Computed values

1. gallium arsenide (GaAs), Mg–Ga complex (Mg_Ga–Ga_As), charge state +3: DFT-r2SCAN average Bader charge of 3 As atoms 4.8 Å from the defect center -0.64 e